Simulation summary

Q: What does rev-vdW-DF2 give for CdPb2As2 [#36]?
A: The hole eff. mass (directional harmonic avg.) is 0.248 mₑ.

Task: estimate the DFT-PBE result for B3V3N8 [#6] (remark: doubtful).
Answer: hole eff. mass (directional harmonic avg.) 1.111 mₑ

Q: What does GLLB-SC give for GaCuI4 [#82]?
A: The hole eff. mass (directional harmonic avg.) is 0.661 mₑ.

Q: What does DFT-PBE give for HfSn3O8 [P2/m] (+1.2% biaxial strain in the (001) plane)?
A: The hole eff. mass (directional harmonic avg.) is 1.867 mₑ, the elastic strain energy is 2.810 meV atom⁻¹ and the mean in-plane stress σ∥ (positive = tensile) is 2.962 GPa.